First-principles data

substitutional N at the O site in amorphous InGaZnO₄ quenched at 3 K/ps, where the host O had one 1.98 Å bond to Zn and three bonds to In of 2.15, 2.17 and 2.19 Å
functional: HSE06
remark: a learned potential made the glass; not checked against measurements, and a related check on crystals missed; a single hole may be bound too weakly; one site in one model
effective correlation energy U_eff: -0.03 eV

V_O near the a-HfO₂/a-In₂O₃ interface, a-HfO₂ side of interface 1, d = 5.4 Å
functional: HISS
remark: one site in one model; one charge is only metastable; a nearby site is lower; a lower state of another sort isn't counted; a lower structure may be missing; the same calculation in HSE06 missed its lab check
(+2/+1) charge transition level above the VBM of amorphous In₂O₃: 4.09 eV
(+2/0) charge transition level above the VBM of amorphous In₂O₃: 3.79 eV

dissociation step *Ru(CO)₄ → *Ru(CO)₃ + *CO on the (0001) facet of Ru
functional: RPBE//rev-vdW-DF2
remark: it probably has a faster way to split; an earlier saddle may be higher; the top lies below the separated reactants or products
energy barrier for the surface reaction from the adsorbed initial state: -0.13 eV
TS energy vs. gas-phase reactant: -2.25 eV

reaction AlCl₂(PH₃)(g) + e⁻ → AlCl₂⁻(g) + PH₃⁺(g) + e⁻
functional: ωB97M-V//ωB97X-D3(BJ)
remark: not checked against measurements
minimum energy thermochemically required for the reaction at 0 K: 7.87 eV

clean bixbyite Y₂O₃(111), reaction Y(acac)* + Hacac(g) → Y(acac)2* + H* (on O) at a top Y atom (originally bonded to 5 O), cell area 1.94 nm²
functional: r2SCAN+rVV10
remark: not checked against measurements; a state may be metastable
ΔE of ligand uptake: -2.02 eV

organosilicate glass (SiCOH) with one methyl group to each Si (modelled as Si22C22O33H66), one CO2 molecule, at one cell's lowest site, centred 2.42 Å from the nearest atom of the undisturbed glass, closest contact O to H 2.48 Å
functional: r2SCAN on r2SCAN+rVV10 geometries
remark: not checked against measurements; the glass is a bond-switching model
ΔE_sol (free gas → dissolved state, negative if exothermic): -0.13 eV

indium zinc oxide (amorphous, 2 In per 1 Zn), O atom (bonded to 4 In; 1.65 Å from the defect) at an O vacancy (charge +2; the missing O was bonded to 4 In; nearest metals In at 2.0 Å, In at 2.1 Å, In at 2.3 Å, In at 2.6 Å and In at 3.4 Å)
functional: LAK on r2SCAN geometries
remark: such values missed their lab check; a learned potential made the glass
¹⁷O NMR quadrupolar coupling parameter C_Q: 2.25 MHz

the aqueous conversion of [Cd(HO2)(H2O)5]⁺ (octahedral, singlet, ligand bound by 1 O, protonated at O) to [Cd(H2O2)(OH)(H2O)4]⁺ (octahedral, singlet, ligand bound by 1 OH, protonated at O and coordinated O), balanced by liquid water; ligand, in any protonation state: peroxide
functional: r2SCAN-D4/SMD//B3LYP-D4 with no outer waters
remark: not checked against measurements; a structure keeps a stray imaginary mode
change in standard Gibbs free energy at 25 °C: -3.0 kJ mol⁻¹

freestanding (101)-oriented HfO₂ thin film 8 cation layers thick, cut from the ferroelectric orthorhombic Pca2_1 phase, bare slab, polar direction along c
functional: r2SCAN+rVV10
remark: not checked against measurements; it may have no barrier to the lower form; only metastable
bond length averaged over cation layer 1 counting inward from the face toward which the polarization points: 2.061 Å
bond length averaged over cation layer 2 counting inward from the face toward which the polarization points: 2.119 Å
bond length averaged over cation layer 3 counting inward from the face toward which the polarization points: 2.125 Å
bond length averaged over cation layer 4 counting inward from the face toward which the polarization points: 2.119 Å
bond length averaged over cation layer 5 counting inward from the face toward which the polarization points: 2.119 Å
bond length averaged over cation layer 6 counting inward from the face toward which the polarization points: 2.124 Å

[Au(OH)(H₂O)](aq), linear complex, total spin 0
functional: B3LYP-D4/C-PCM with no outer waters
Au–OH distance: 1.995 Å
Au–O(H2O) bond length: 2.100 Å

H-covered Si(100)-p(2×1) with all dimers doubly occupied (one H per dimer Si), surface Si atom (bonded to H and 2 Si, and to Cl of the adsorbate; level with the adsorbate-free surface's top heavy atom) beside reacted SOCl2 (split into ClOS (on Si) and Cl (on Si)), coverage = 0.85/nm2
functional: HSE06 ΔSCF on r2SCAN+rVV10 geometries
remark: its lab check passed, but had no case like this; other products may be lower
Si 2p3/2 binding energy (referenced to the vacuum level of the adsorbate-free surface, calibrated to one measured line): 105.08 eV
binding energy offset of the silicon 2p3/2 photoemission peak from the substrate's own peak: 1.17 eV

F/NH-terminated β-Si₃N₄(0001) (6.0 F/nm², 6.0 NH/nm²), reaction Si* + F* + CH4(g) → Si(CH3)* + HF(g) at a top Si atom (originally bonded to 3 N and 1 F), cell area 1.50 nm²
functional: RPBE//r2SCAN+rVV10
remark: not checked against measurements
ΔE of ligand uptake: 1.78 eV

Ge-doped 4H-SiC (P6₃mc, 1.0×10²¹ cm⁻³, 2.08% of C sites substituted), periodic supercell, dopant charge state q = 0, k site next to 4 Si, undoped r2SCAN cell parameters, site point group 3m, SOC not included
functional: HSE06 on r2SCAN geometries
remark: not checked against measurements; another form is close in energy, and other methods may prefer it
CB velocity ratio (doped/undoped, corrected for zone folding, at the EF expected for 1 e⁻ per dopant): 0.98
unfolded CB spectral weight at EF assuming 1 e⁻ per dopant: 95 %
contribution of germanium orbitals to the conduction band at the hypothetical Fermi surface for one electron per dopant: 1.7 %
pre-doping CB weight on the replaced atom at EF for 1 e⁻ per dopant: 0.9 %

CO₂* → CO* + O* on Mo(110) precovered with 10.7 × 10¹⁴ CO cm⁻², A = 1.12 nm²
functional: RPBE//rev-vdW-DF2
remark: the saddle is mainly another motion than the bond's breaking
energy barrier for the surface reaction from the adsorbed initial state: 1.82 eV
reverse reaction barrier with respect to separately adsorbed products: 1.48 eV

aqueous cleavage of the Si-F bond of Si(OSiH3)3-F (a cluster model of fluorinated SiO2) by water, +3 explicit H2O, pure H2O, associative
functional: r2SCAN-D4/SMD//B3LYP-D4
remark: this method missed its lab check
Gibbs free energy of activation ΔG‡ at 25 °C for the greatest climb from the reactants or any previously reached minimum: 54.8 kJ mol⁻¹
log10 k (Eyring, per bond, k in s⁻¹, 25 °C, pure water): 3.2

amorphous In-Ga-Zn oxide (In:Ga:Zn = 1:3:2), 36 Ga atoms, defect-free, quenched sample 4
functional: r2SCAN
remark: not checked against measurements; a learned potential made the glass
mean Ga 1s core-level binding-energy shift in the initial-state approximation for the 30 sites bonded to 4 O, with respect to the mean of all Ga sites: 0.01 eV
mean Ga 1s core-level binding-energy shift in the initial-state approximation for the 6 sites bonded to 5 O, with respect to the mean of all Ga sites: -0.07 eV

a-In–Ga–Zn–O with cation ratio In:Ga:Zn = 4:1:1, O atom (neighbours Zn at 1.96 Å (which has 4 O), In at 2.02 Å (5 O), In at 2.12 Å (6 O)), quenched structure 2, no defects, broadening of 1 eV, energy axis shifted so the ZnO peak matches experiment
functional: LAK with a full core hole on r2SCAN geometries
remark: not checked against measurements; a learned potential made the glass
maximum cross-section σ_max of the 1st of 3 O K-edge absorption peaks: 1.08 Mb
σ_peak (O K-edge, 2nd of 3 peaks): 0.51 Mb
O K-edge absorption cross section at the 3rd of 3 peaks: 0.60 Mb

H-passivated Si(001)-2×1, neutral Sn atom on Si's site, simulation cell of area 2.36 nm²
functional: HSE06-D3(BJ)//r2SCAN+rVV10
remark: its k-points omit Γ, so the gap may be too wide
calculated gap of the thin slab with its surface states (with Sn in the fourth atomic layer (between the dimer rows)): 1.78 eV
highest occupied level of the slab (with Sn in the fourth atomic layer (between the dimer rows), relative to vacuum): -5.24 eV
lowest unoccupied level of the slab (with Sn in the fourth atomic layer (between the dimer rows), relative to vacuum): -3.47 eV
calculated gap of the thin slab with its surface states (with Sn in the fourth atomic layer (under a dimer row)): 1.77 eV
highest occupied level of the slab (with Sn in the fourth atomic layer (under a dimer row), relative to vacuum): -5.24 eV
lowest unoccupied level of the slab (with Sn in the fourth atomic layer (under a dimer row), relative to vacuum): -3.47 eV

Ne + Lu system (two neutral atoms in free space), energetically lowest electronic state obtained
functional: scalar-relativistic r2SCAN
energy of the next electron configuration found above the lowest at 1.3 Å separation: 0.68 eV
energy of the next electron configuration found above the lowest at 1.4 Å separation: 0.64 eV
energy of the next electron configuration found above the lowest at 1.5 Å separation: 0.59 eV
energy of the next electron configuration found above the lowest at 1.6 Å separation: 0.52 eV
energy of the next electron configuration found above the lowest at 1.8 Å separation: 0.34 eV
energy of the next electron configuration found above the lowest at 2 Å separation: 0.16 eV

gaseous CrI2, name: chromium diiodide
functional: binary-encounter-Bethe (BEB) theory on Hartree-Fock orbitals with an ωB97M-V threshold
remark: not checked against measurements; its ionization threshold is unsure; Hartree-Fock's electronic state may differ from DFT's
total ionisation cross section σ_ion for 10 eV electrons: 0.0941 Å²
total ionisation cross section σ_ion for 12 eV electrons: 1.61 Å²
total ionisation cross section σ_ion for 15 eV electrons: 4.50 Å²
total ionisation cross section σ_ion for 20 eV electrons: 8.03 Å²
total ionisation cross section σ_ion for 30 eV electrons: 11.8 Å²
total ionisation cross section σ_ion for 50 eV electrons: 13.8 Å²

amorphous form of Ga₂O₃, Ga atom (neighbours O at 1.85, 1.88, 1.92, 1.92 and 2.09 Å; nearest metal Ga at 2.88 Å; 4.54 Å from the defect) at an O vacancy (charge +1; the missing O was bonded to 2 Ga; nearest metals Ga at 1.7 Å, Ga at 1.9 Å, Ga at 3.0 Å, Ga at 3.5 Å and Ga at 3.6 Å)
functional: r2SCAN
remark: a learned potential made the glass; this form is never the stable one in HSE06
s-projected atomic spin population (PAW sphere): 0.001 electrons
p-orbital spin population in the atom's PAW sphere: 0.000 electrons
spin-up minus spin-down d occupation in the atom's PAW sphere: 0.001 electrons

freestanding (110)-oriented ZrO₂ thin film 8 cation layers thick, cut from the ferroelectric orthorhombic Pca2_1 phase, polar axis along c, 1 HCl adsorbed on each surface per 37 Å² cell
functional: r2SCAN+rVV10
remark: not checked against measurements
percent change in the distance between cation planes 1 and 2 with respect to the bulk (counting inward from each surface and averaging the two): -7.8 %
percent change in the distance between cation planes 2 and 3 with respect to the bulk (counting inward from each surface and averaging the two): 3.3 %
percent change in the distance between cation planes 3 and 4 with respect to the bulk (counting inward from each surface and averaging the two): -1.9 %
percent change in the distance between cation planes 4 and 5 with respect to the bulk (counting inward from each surface and averaging the two): 1.2 %

gas-phase reaction Ti(iPr)Cl3 → TiCl3 + iPr
functional: a collision-limit estimate on ωB97M(2)//PBE0-D3(BJ)
remark: not checked against measurements
upper bound on log10(k∞/s⁻¹) at 200 °C: -3.5
upper bound on log10(k∞/s⁻¹) at 300 °C: 0.5
upper bound on log10(k∞/s⁻¹) at 400 °C: 3.2

HfZrO₄ in #7, Mg_Hf, total magnetic moment 1 μB for q = -1 and 0 μB for q = -2
functional: r2SCAN
remark: one charge is never the lowest (negative U); such energies were too low in their lab check
vertical optical emission energy, conduction band to defect, charge -1 before capture: 2.89 eV